DFT results

1. tetragonal KNaCdS2 (space group I-4m2): DFT (LDA) directional harmonic mean hole mass ⟨1/mh*⟩⁻¹ 0.485 m_0, modulus of rigidity (Hill average) 8.94 GPa, Young's modulus (Voigt–Reuss–Hill average) 24.56 GPa, elastic constant C11 68.07 GPa, elastic constant C12 16.44 GPa
2. orthorhombic Rb2Au2Se3S (space group Amm2): DFT-r2SCAN (remark: doubtful) directional harmonic mean hole mass ⟨1/mh*⟩⁻¹ 3.923 m_0
3. monoclinic GaAl3As2Sb2 (space group Cm): DFT-r2SCAN directional harmonic mean hole mass ⟨1/mh*⟩⁻¹ 0.189 m_0
4. rhombohedral Sb2ScAlO6 (space group R3m): AM05 (remark: doubtful) directional harmonic mean hole mass ⟨1/mh*⟩⁻¹ 2.994 m_0
5. Pb2Sb2O4BrCl (space group Amm2): BEEF-vdW directional harmonic mean hole mass ⟨1/mh*⟩⁻¹ 2.368 m_0, modulus of rigidity (Hill average) 21.60 GPa, Young's modulus (Voigt–Reuss–Hill average) 55.59 GPa, maximum phonon frequency at Γ (simulation cell) 538.9 cm⁻¹, enthalpy of mixing ΔH_mix from the Cmcm end members PbSbO2Br and PbSbO2Cl 2.565 meV atom⁻¹, Hill-averaged Poisson ratio 0.287
6. CsK3H4 (space group I4/mmm): TASK directional harmonic mean hole mass ⟨1/mh*⟩⁻¹ 1.222 m_0
7. Sc2BaSnO6 (space group R3): DFT (LDA) (remark: doubtful) directional harmonic mean hole mass ⟨1/mh*⟩⁻¹ 2.580 m_0
8. orthorhombic Cu2SiS3 (space group Imm2): HSEsol (remark: doubtful) directional harmonic mean hole mass ⟨1/mh*⟩⁻¹ 0.999 m_0
9. CaLaZnSbO6 (space group Cm): DFT-r2SCAN (remark: doubtful) directional harmonic mean hole mass ⟨1/mh*⟩⁻¹ 0.972 m_0
10. cubic KNa2P (space group Fm-3m): WC directional harmonic mean hole mass ⟨1/mh*⟩⁻¹ 0.313 m_0
11. rhombohedral CsHF2 (space group R-3m): DFT-HSE06 (remark: doubtful) directional harmonic mean hole mass ⟨1/mh*⟩⁻¹ 3.875 m_0
12. monoclinic BaIn2O4 (space group P2_1/m): r²SCAN+D3(BJ) directional harmonic mean hole mass ⟨1/mh*⟩⁻¹ 1.477 m_0
13. CsK4Cl5 (space group Immm): r²SCAN+D4 (remark: doubtful) directional harmonic mean hole mass ⟨1/mh*⟩⁻¹ 1.324 m_0
14. tetragonal PoAlGaO4 (space group I-4m2): DFT-PBEsol directional harmonic mean hole mass ⟨1/mh*⟩⁻¹ 1.296 m_0, modulus of rigidity (Hill average) 20.99 GPa, Young's modulus (Voigt–Reuss–Hill average) 58.54 GPa, Hill-averaged Poisson ratio 0.395
15. CaMnF6 (space group R-3m): DFT-PBEsol (remark: doubtful) directional harmonic mean hole mass ⟨1/mh*⟩⁻¹ 4.947 m_0
16. tetragonal Al5As2Sb3 (space group I-4m2): r²SCAN-L directional harmonic mean hole mass ⟨1/mh*⟩⁻¹ 0.237 m_0
17. tetragonal Na3Cd2Cl7 (space group I4/mmm): DFT-PBEsol (remark: doubtful) directional harmonic mean hole mass ⟨1/mh*⟩⁻¹ 2.619 m_0
18. trigonal LiInRuH6 (space group P312): DFT-PBEsol directional harmonic mean hole mass ⟨1/mh*⟩⁻¹ 1.430 m_0, modulus of rigidity (Hill average) 12.86 GPa, Young's modulus (Voigt–Reuss–Hill average) 35.42 GPa, elastic constant C11 142.9 GPa, elastic constant C12 78.24 GPa
19. orthorhombic Cs3KI4 (space group Cmmm): r²SCAN+D4 (remark: doubtful) directional harmonic mean hole mass ⟨1/mh*⟩⁻¹ 1.235 m_0
20. monoclinic ZrVSi2O7 (space group C2): DFT-PBEsol (remark: doubtful) directional harmonic mean hole mass ⟨1/mh*⟩⁻¹ 6.258 m_0
21. BaIn2Te3Se (space group C2): DFT-r2SCAN directional harmonic mean hole mass ⟨1/mh*⟩⁻¹ 0.738 m_0, maximum phonon frequency at Γ (simulation cell) 210.3 cm⁻¹, enthalpy of mixing ΔH_mix from the I422 end members BaIn2Te4 and BaIn2Se4 11.33 meV atom⁻¹
22. trigonal Ba3S2Se (space group P-3m1): DFT (LDA) directional harmonic mean hole mass ⟨1/mh*⟩⁻¹ 0.507 m_0, modulus of rigidity (Hill average) 26.36 GPa, Young's modulus (Voigt–Reuss–Hill average) 66.97 GPa, elastic constant C11 81.75 GPa, elastic constant C12 27.00 GPa
23. tetragonal In4AlP5 (space group I-4m2): GAM directional harmonic mean hole mass ⟨1/mh*⟩⁻¹ 0.242 m_0
24. rhombohedral YRhH6 (space group R-3m): TASK directional harmonic mean hole mass ⟨1/mh*⟩⁻¹ 0.282 m_0
25. orthorhombic Pb4SSe2Te (space group Cmmm): MS1 (remark: doubtful) directional harmonic mean hole mass ⟨1/mh*⟩⁻¹ 0.119 m_0
26. trigonal MnGe2SeTe2 (space group P3m1): DFT-HSE06 (remark: not the ground state; doubtful: the gap is so narrow that the bands may be inverted) directional harmonic mean hole mass ⟨1/mh*⟩⁻¹ 0.647 m_0
27. monoclinic Cs4AuBr2Cl (space group P2/m): DFT-PBEsol (remark: doubtful) directional harmonic mean hole mass ⟨1/mh*⟩⁻¹ 1.445 m_0
28. half-Heusler LiCaP (space group F-43m): r²SCAN+D3(BJ) (remark: doubtful) directional harmonic mean hole mass ⟨1/mh*⟩⁻¹ 2.229 m_0
29. rhombohedral MgCd2ZnS4 (space group R3m): DFT-PBEsol directional harmonic mean hole mass ⟨1/mh*⟩⁻¹ 0.425 m_0, modulus of rigidity (Hill average) 19.85 GPa, Young's modulus (Voigt–Reuss–Hill average) 53.90 GPa, elastic constant C11 93.41 GPa, elastic constant C12 47.39 GPa
30. monoclinic Fr2K2BrCl3 (space group Pm): DFT-HSE06 (remark: doubtful) directional harmonic mean hole mass ⟨1/mh*⟩⁻¹ 3.669 m_0
31. triclinic SnGe3S8 (space group P1): DFT-PBEsol directional harmonic mean hole mass ⟨1/mh*⟩⁻¹ 0.679 m_0, modulus of rigidity (Hill average) 13.40 GPa, Young's modulus (Voigt–Reuss–Hill average) 32.42 GPa, maximum phonon frequency at Γ (simulation cell) 404.6 cm⁻¹, enthalpy of mixing ΔH_mix from the Pna21 end members SnS2 and GeS2 -1.289 meV atom⁻¹, Hill-averaged Poisson ratio 0.210
32. rhombohedral Sr4SnTe5 (space group R-3m): DFT-PBEsol directional harmonic mean hole mass ⟨1/mh*⟩⁻¹ 0.638 m_0, modulus of rigidity (Hill average) 22.05 GPa, Young's modulus (Voigt–Reuss–Hill average) 55.29 GPa, elastic constant C11 64.65 GPa, elastic constant C12 18.42 GPa